[DFT-r2SCAN] tetragonal cesium sodium copper oxide CsNa2CuO2 in I4/mmm: effective mass of holes in the a–b plane = 6.8 m_e, mh* (∥ c) = 1.8 m_e
[DFT-r2SCAN] orthorhombic intermetallic YPdAu2 in Pmmn (remark: metallic, and in good metals electrons carry most of the heat): B/G = 3.07, P-wave velocity VP = 3.73 km s⁻¹, shear-wave speed cs = 1.78 km s⁻¹, mean sound velocity vm = 2.00 km s⁻¹, Debye temperature = 224 K, κ_min = 0.57 W m⁻¹ K⁻¹
[r2SCAN+rVV10 shifted to the HSE06 gap] rhombohedral potassium lead indium bromide KPb2InBr6 in R3: index of refraction at 589 nm for light polarized perpendicular to the c-axis = 2.24, nc(589 nm) = 2.18
[DFT-HSE06] orthorhombic aluminum oxychloride in Pca21: computed bandgap energy = 5.62 eV
[r2SCAN+rVV10] monoclinic AlBi2Te2BrCl4 in C2/c: electron effective mass along b = 0.12 m_e, electron effective mass along c = 0.25 m_e
[r2SCAN+rVV10] rhombohedral barium calcium chloride Ba4CaCl10 in R-3m: average electron effective mass = 1.10 m_e
[DFT-r2SCAN] tetragonal holmium copper phosphide HoCuP2 in P4/nmm: interband ε2 averaged over 800–2500 nm = 15
[r2SCAN+rVV10] rhombohedral cesium gold telluride Cs3AuTe2 in R-3c: Cs 5p orbital occupancy per atom = 6.0, barycentre of the filled part of the Cs 5p band referenced to the valence band edge Ev = -8.61 eV, Au 5d orbital occupancy per atom = 9.8, barycentre of the filled part of the Au 5d band referenced to the valence band edge Ev = -3.08 eV, Te 5s orbital occupancy per atom = 1.8, barycentre of the filled part of the Te 5s band referenced to the valence band edge Ev = -9.85 eV
[DFT-r2SCAN] orthorhombic lutetium iron hydride LuFeH5 in Cmcm: E_form = -0.40 eV per atom
[DFT-r2SCAN] tetragonal zirconium nitride Zr4N5 in I4/m: elastic constant C11 = 365 GPa, elastic constant C12 = 65.6 GPa, elastic constant C13 = 163 GPa, elastic constant C33 = 421 GPa, elastic constant C44 = 129 GPa, elastic constant C66 = 146 GPa
[DFT-r2SCAN] rhombohedral gadolinium scandate in R-3c: effective mass of holes in the a–b plane = 1.4 m_e, mh* (∥ c) = 0.61 m_e
[DFT-r2SCAN] monoclinic Cu2O5As in Pc: average net Bader charge per Cu atom = 1.36 e, average net Bader charge per As atom = 2.81 e, average net Bader charge per O atom = -1.10 e
[DFT-HSE06] monoclinic C10H12O4 in P21/c: computed bandgap energy = 6.99 eV
[DFT-r2SCAN] orthorhombic SnSc4SbN in Cmcm: principal EFG component Vzz at the N site = 2.39 ×10²¹ V/m², asymmetry parameter of the electric field gradient at N = 0.00, magnitude of e²qQ/h at the N site = 1.18 MHz, position of the highest-frequency peak in the nitrogen NQR spectrum = 0.886 MHz
[DFT-r2SCAN] orthorhombic intermetallic MgInGa2 in Pmmn: unscreened free-electron (Drude) plasma energy = 8.49 eV, smallest principal value of unscreened ħω_p = 7.77 eV, energy of the lowest-lying plasmon = 12.50 eV, quasi-static Q_LSPR (−ε1/ε2) at 633 nm = 1.5, total solar absorptance of an opaque surface = 13 %, luminous transmittance T_lum for a 10 nm thin film = 11 %
[DFT-r2SCAN] hexagonal calcium yttrium silicide CaY2Si6 in P6/mmm: width of the hyperbolic region = 0.00 eV, interband ε2 averaged over 800–2500 nm = 46
[DFT-r2SCAN] hexagonal NaClF2 in P63/mmc: average net Bader charge per Na atom = 0.92 e, average net Bader charge per Cl atom = 0.32 e, average net Bader charge per F atom = -0.62 e
[r2SCAN+U] monoclinic Ni7P6O24 in C2/m: volume = 12.3 Å^3/atom
[DFT-r2SCAN] rhombohedral intermetallic Zr4NbNi5Sn5 in R3m, Mössbauer hyperfine parameters of 119Sn: average isomer shift relative to CaSnO3 or SnO2 = 1.50 mm/s
[DFT-r2SCAN] tetragonal hafnium nickel indium antimonide Hf2Ni2InSb in I-42d: energy above the ground-state hull = 0.0 meV/atom, E_coh = 5.14 eV per atom, ρ = 10.53 g/cc, formation enthalpy with spin-orbit coupling = -0.642 eV per atom
[r2SCAN+rVV10] monoclinic francium rhenium chloride FrReCl6 in C2/c: volume = 27.9 Å^3/atom
[DFT-r2SCAN] NbCoB in P-62m: computed bandgap energy = 0.00 eV
[DFT-r2SCAN] orthorhombic Ni8Ge2B3 in Pmmn: R at λ = 450 nm = 49 %, R at λ = 550 nm = 58 %, R at λ = 633 nm = 59 %, R at λ = 650 nm = 59 %
[r2SCAN+rVV10] triclinic niobium pentaiodide in P-1: Nb 4d orbital occupancy per atom = 3.9, I 5p orbital occupancy per atom = 5.1, barycentre of the filled part of the I 5p band referenced to the valence band edge Ev = -1.96 eV